Simulation summary

DFT-PBE predicts that Bi substituting for Cd in CdZnS2 [P-4m2] (under -1.5% of biaxial strain in the (001) plane, 1 in 8) has an a of 3.939 Å, a unit-cell edge length c of 5.979 Å, a mean distance between the dopant and its 4 nearest neighbours of 2.766 Å and a relative variation of the volume per atom of 2.128 %.